Compound & Space group & Case & Functional & Result \\
\hline
theta-Al$_{2}$O$_{3}$ & - & H$_{i}$ defect, charge -1, Cs symmetry, atom: the defect's H, with 2 Al as neighbours & r²SCAN & Einstein frequency along the stiffest axis (all other atoms fixed) 2042 cm-1; Einstein wavenumber along the intermediate principal axis (all other atoms fixed) 1787 cm-1; Einstein wavenumber along the softest principal axis (all other atoms fixed) 1208 cm-1 \\
zinc-blende GaAs & F$\bar{4}$3m & Mg$_{Ga}$–Si$_{Ga}$, charge 0, Cs symmetry, atom: the defect's Si, with 4 As as neighbours & r²SCAN & Einstein frequency along the stiffest axis (all other atoms fixed) 357 cm-1; Einstein wavenumber along the intermediate principal axis (all other atoms fixed) 343 cm-1; Einstein wavenumber along the softest principal axis (all other atoms fixed) 335 cm-1 \\
cubic diamond (C) & - & O$_{C}$–Sn$_{C}$, charge 0, Cs symmetry, atom: the defect's O, with 2 C and 1 Sn as neighbours & RPBE at r2SCAN's lattice & Einstein frequency along the stiffest axis (all other atoms fixed) 888 cm-1 \\
monoclinic ZrO$_{2}$ & P2$_{1}$/c & C$_{O}$–N$_{O}$, charge +2, at a 3-fold site of O, C1 symmetry, atom: the defect's N, with 1 C and 3 Zr as neighbours & r²SCAN & Einstein frequency along the stiffest axis (all other atoms fixed) 1197 cm-1; Einstein wavenumber along the intermediate principal axis (all other atoms fixed) 395 cm-1; Einstein wavenumber along the softest principal axis (all other atoms fixed) 362 cm-1 \\